| compound | symmetry | theory | remark | mixing enthalpy with respect to R3̄m Sr₂CaP₂O₈ and R3̄m Sr₂CaAs₂O₈ [meV atom⁻¹] |
|---|---|---|---|---|
| CaSr₂AsPO₈ | R3m | hybrid DFT (HSE06) | doubtful: it includes the strain energy of another functional's geometry | 9.351 |